Bi3(TeO6)(BO3) (space group No. 173) was studied in r2SCAN, where its ΔHf equals -1.6 eV atom⁻¹.
HoScRh8B8 (space group P-4m2) was studied in r2SCAN (remark: 4f moments left out), where its net spin moment equals 0.0 μ_B/atom.
The (010) surface of YGa (space group Cmcm) was studied in r²SCAN+rVV10, where its surface energy γ equals 1.0 J/m^2.
An interstitial P atom in Cu2MgSnTe4 (space group No. 121) was studied in the study of a defect (r²SCAN+rVV10, against HSE06's band edges), where its E_form (mid-gap Fermi level, growth conditions favoring the defect) equals 2.38 eV and its interstitial formation energy at mid-gap (elemental reference) equals 2.19 eV.